Calculated properties

| Crystal | Method | Magnetic moment [Bohr magnetons per atom] |
|---|---|---|
| C14 HfOs$_2$ | DFT-r2SCAN | 0.00 |